First-principles data

an interstitial O2 molecule in amorphous InGaZnO4 (cooled at 3 K/ps), at a site beside a void where it rests at charge 0 as a triplet O2 molecule, with O bonded to no metal, and O bonded to no metal by HSE06 (relaxed in HSE06) (remark: a learned potential made the glass; not checked against measurements, and a related check on crystals missed; one site in one model) => effective electron correlation energy (U) 0.30 eV
O_i in a-In-Ga-Zn-O (In:Ga:Zn = 4:1:1), at a site where it rests at charge 0 as a peroxide ion, with O bonded to In at 2.21 Å, In at 2.24 Å, and O bonded to In at 2.16 Å, In at 2.19 Å, In at 2.36 Å by DFT (r2SCAN) (remark: a learned potential made the glass; not checked against measurements, and a related check on crystals missed; a single hole may be bound too weakly; one site in one model; includes a lasting rearrangement of the glass) => effective electron correlation energy (U) -0.32 eV
interstitial H near the strained-Si0.75Ge0.25/Si(001) interface (pseudomorphic), 4.1 Å into the Si from interface 1, bonded to 2 Si at charge +1, bonded to 1 Si at charge -1 by hybrid DFT (HSE06) (remark: one site in one model; its depth differs with its charge; this method missed its lab check) => U_eff (q = 0) -0.27 eV
N on O's site in amorphous In-Ga-Zn oxide (In:Ga:Zn = 2:1:2), mean over sites by hybrid DFT (HSE06) (remark: a learned potential made the glass; not checked against measurements, and a related check on crystals missed; a single hole may be bound too weakly) => effective electron correlation energy (U) -0.15 eV
carbon dangling bond back-bonded to three silicon atoms near the interface of SiO2 with the (1-100) face of 4H-SiC, 0.4 Å into the 4H-SiC from interface 1 by HISS (remark: one site in one model; the same calculation in HSE06 failed its lab check) => U_eff (q = 0) 2.51 eV
(O2)_i in a-Ga2O3, mean over sites beside voids by HISS (remark: a learned potential made the glass; not checked against measurements, and a related check on crystals missed) => effective electron correlation energy (U) -0.25 eV
interstitial O2 in amorphous InGaZnO_x (In:Ga:Zn = 2:3:1), mean over sites beside voids by HISS (remark: a learned potential made the glass; not checked against measurements, and a related check on crystals missed) => effective electron correlation energy (U) -0.01 eV
nitrogen-on-oxygen substitutional defect in amorphous indium-gallium-zinc oxide (In:Ga:Zn molar ratio of 3:2:1), at an O site originally bonded to Ga at 1.97 Å, In at 2.12 Å, In at 2.19 Å, In at 2.22 Å by DD-PBE0 (remark: a learned potential made the glass; not checked against measurements, and a related check on crystals missed; a single hole may be bound too weakly; one site in one model) => effective electron correlation energy (U) 0.51 eV
a regular Si atom (as a self-trapping site) near the interface of monoclinic HfO2(001) on amorphous SiO2, 0.6 Å into the amorphous SiO2 from interface 1, at a site bonded to 4 O by DFT (r2SCAN) (remark: one site in one model; the carrier is trapped on other atoms nearby; the same calculation in HSE06 missed its lab check) => U_eff (q = +1) 0.04 eV, U_eff (q = 0) 4.47 eV
nitrogen-on-oxygen substitutional defect in amorphous indium-gallium-zinc oxide (In:Ga:Zn molar ratio of 1:3:2), at an O site originally bonded to Ga at 1.84 Å, Ga at 1.85 Å, Zn at 1.99 Å by HSE06 (relaxed in HSE06) (remark: a learned potential made the glass; not checked against measurements, and a related check on crystals missed; one site in one model) => effective electron correlation energy (U) 0.20 eV
interstitial hydrogen near the interfaces of a Hf0.5Zr0.5O2/SiO2 bilayer dielectric on Si(001), 4.8 Å into the amorphous Hf0.5Zr0.5O2 from interface 2, the first interface of SiO2 with Hf0.5Zr0.5O2, bonded to 1 O at charge +1, bonded to 1 Hf + 2 Zr at charge -1 by hybrid DFT (HSE06) (remark: one site in one model; the H stays a proton, with its electrons on the stack's own atoms; this method missed its lab check) => U_eff (q = 0) -1.99 eV
peroxide state of self-trapped holes (charge +2) in amorphous Ga-Zn oxide with cation ratio Ga:Zn = 2:1, on atoms within a few Å of an O site at the top of the valence band, originally bonded to Ga at 1.82 Å, Zn at 1.90 Å, Zn at 1.93 Å by HSE06 (relaxed in HSE06) (remark: a learned potential made the glass; not checked against measurements, and a related check on crystals missed; one site in one model) => effective electron correlation energy (U) -0.57 eV